Calculated properties

Formula; Space group; Case; Method; Remark; Result
Br2 Cl2 Hf1; P2/c; substitutional vanadium on the Hf site, substituted fraction x = 1/6; rVV10; doubtful; theoretical largest eigenvalue gap in the neighborhood of the Fermi level 0.808 eV
ordered HfS1.5Se0.5; -; neutral missing Hf atom (v(Hf)) (next to 3 S and 3 Se) in a sheet, 36 atoms per supercell; DFT-PBEsol; doubtful: the moment doesn't fit the electron count, so bands are partly filled on this k-mesh; "theoretical largest eigenvalue gap in the neighborhood of the Fermi level 0.899 eV; theoretical energy separation between the highest filled and lowest empty states 0.000 eV"